DFT results

We ran r2SCAN meta-GGA on Sb_Ge (5-fold site) in AlCu4Y2Ge3 in C222 (substitution level 1/9) and found that its DOS within ~0.4 eV of EF is 0.295 states/eV per atom.
We ran HSE06 hybrid DFT on Cu8Mg3Sr in P3m1 and found that its DOS within ~0.4 eV of EF is 0.287 states/eV per atom.
When neutral O_i in La6CO5 in C2/m (36 atoms per supercell) is calculated with r²SCAN+rVV10, the DOS within ~0.4 eV of EF is 0.317 states/eV per atom.
We ran TM on Mo2CrWZr2 in C2/m and found that its DOS within ~0.4 eV of EF is 0.644 states/eV per atom and its mixing energy relative to Zr2WMo3 and Zr2WCr3 in the R-3m structure is 9.274 meV per atom.
When ZnRu2V in Fm-3m is calculated with DFT (PBEsol), the DOS within ~0.4 eV of EF is 0.820 states/eV per atom.
When Sb_Cu in Cu2SiTe4 in P-42m (substitution level 1/8) is calculated with HSE06 hybrid DFT, the DOS within ~0.4 eV of EF is 0.398 states/eV per atom.
We ran LDA (VWN) on WRh3 in P63/mmc and found that its DOS within ~0.4 eV of EF is 0.711 states/eV per atom.
We ran r²SCAN+D3(BJ)-ATM+SOC on neutral Ta_Ti (next to 4 Ge and 6 Si) in TaTi3Ge2Si6 in C222 (48 atoms per supercell) and found that its DOS within ~0.4 eV of EF is 0.260 states/eV per atom.
When Mg9In2Sn in P4/mmm is calculated with HSE06 hybrid DFT, the DOS within ~0.4 eV of EF is 0.351 states/eV per atom.
When W_Si in Ti5Si3 in P6_3/mcm (substitution level 1/12) is calculated with DFT (PBEsol), the DOS within ~0.4 eV of EF is 0.786 states/eV per atom.
When neutral V_La (site 2 of 3) in La5Si2Te in Fmmm (32 atoms per supercell) is calculated with DFT (PBEsol), the DOS within ~0.4 eV of EF is 1.052 states/eV per atom.
When Fe_Cu in orthorhombic CuLa2O4 (substitution level 1/4) is calculated with HSE06 hybrid DFT, the DOS within ~0.4 eV of EF is 0.002 states/eV per atom, the total spin moment ms of the cell is 3 Bohr magnetons and the maximum spin magnetic moment on a single atom is 3.371 Bohr magnetons.
We ran r²SCAN+SOC on S_P (site 1 of 3) in NbTa5As3P3 in P3m1 (substitution level 1/9) and found that its DOS within ~0.4 eV of EF is 0.177 states/eV per atom.
When a neutral Rh vacancy in Y2RhPt5 in Pbam (32-atom cell) is calculated with r2SCAN meta-GGA, the DOS within ~0.4 eV of EF is 0.706 states/eV per atom.
We ran r²SCAN+SOC on SnHgCu2Se3Te in Cm and found that its DOS within ~0.4 eV of EF is 0.118 states/eV per atom.
We ran DFT-LDA on Sc4SeS3 in Cmmm and found that its DOS within ~0.4 eV of EF is 0.501 states/eV per atom.
We ran r2SCAN meta-GGA on S_Te in In3Y10Te3 in P-62m (substitution level 1/6) and found that its DOS within ~0.4 eV of EF is 0.678 states/eV per atom.
We ran v2-sregTM on S_Cl in UPO4Cl in Cmcm (substitution level 1/4) (remark: doubtful) and found that its DOS within ~0.4 eV of EF is 0.304 states/eV per atom and its spin polarisation in the vicinity of the Fermi level is 99.92 %.
We ran DFT (PBEsol) on Cl_S in TiS in P6_3/mmc (substitution level 1/18) and found that its DOS within ~0.4 eV of EF is 0.568 states/eV per atom.
We ran HSE06 hybrid DFT on Y_Sr in Ag2CaSr2 in P4/mbm (substitution level 1/12) and found that its DOS within ~0.4 eV of EF is 0.609 states/eV per atom.
We ran AM05 on Ag substituting for Mo in TiNbMo2 in P4/mmm (1 in 16) and found that its DOS within ~0.4 eV of EF is 1.078 states/eV per atom.
When N_C (site 2 of 4) in W5Nb2C7 in P-6m2 (3.57% N doping) is calculated with SCAN+rVV10, the DOS within ~0.4 eV of EF is 0.308 states/eV per atom.
When Sb_Sn in Sn2Cu in Fm-3m (substitution level 1/16) is calculated with r2SCAN meta-GGA (remark: doubtful), the DOS within ~0.4 eV of EF is 0.450 states/eV per atom.
We ran HSEsol on Li substituting for Pd (next to 3 Ca and 6 In) in CaPdIn in P31m (1 in 9) and found that its DOS within ~0.4 eV of EF is 0.392 states/eV per atom.
We ran r2SCAN meta-GGA on HgCs in P-1 and found that its DOS within ~0.4 eV of EF is 0.710 states/eV per atom.
We ran DFT (PBEsol) on W3Si5C8 in Pm and found that its DOS within ~0.4 eV of EF is 0.363 states/eV per atom.
We ran BEEF-vdW on Cu3Au-type PbPt3 and found that its DOS within ~0.4 eV of EF is 0.375 states/eV per atom, its polycrystalline shear modulus in the Voigt-Reuss-Hill approximation is 42.76 GPa, its Hill Young's modulus EH is 117.1 GPa, its elastic tensor component C11 is 189.5 GPa, its elastic tensor component C12 is 129.7 GPa and its elastic tensor component C44 is 54.31 GPa.
We ran WC on CoMn3Mo2 in R-3m and found that its DOS within ~0.4 eV of EF is 1.191 states/eV per atom.
When Mg4Ag3 in R-3 is calculated with r2SCAN meta-GGA (remark: doubtful), the DOS within ~0.4 eV of EF is 0.303 states/eV per atom.
When In substituting for Ti in TiAl2 in Cmmm (1 in 12) is calculated with MVS, the DOS within ~0.4 eV of EF is 0.438 states/eV per atom.
When neutral V_W in Mo2WTiSi8 in P4/mmm (48 atoms per supercell) is calculated with optB88-vdW, the DOS within ~0.4 eV of EF is 0.277 states/eV per atom.
We ran r2SCAN meta-GGA on Sr3TiFe2O9 in P-3m1 and found that its DOS within ~0.4 eV of EF is 0.089 states/eV per atom and its maximum spin magnetic moment on a single atom is 3.341 Bohr magnetons.